Crystal & Space group & Functional & Result \\
\hline
Ba3YAs3 & P2_1/c, monoclinic & r2SCAN+rVV10 & n(Ba 5p) per atom summed over filled states 6.0; mean energy of the filled barium 5p states measured from the valence band edge -12.94 eV; n(Y 4d) per atom summed over filled states 2.0; n(As 4s) per atom summed over filled states 1.7; mean energy of the filled arsenic 4s states measured from the valence band edge -8.78 eV; n(As 4p) per atom summed over filled states 4.6 \\
RbLaPdO3 & C2/m, monoclinic & r2SCAN shifted to the HSE06 gap & calculated absorption threshold measured from the band-gap energy 1.13 eV; direct absorption edge (α = 10 μm⁻¹) 3.54 eV; α at 589 nm (direct transitions only) 0.00 per μm; ideal solar cell efficiency η (thickness L = 0.5 μm, direct absorption) 2.7 % \\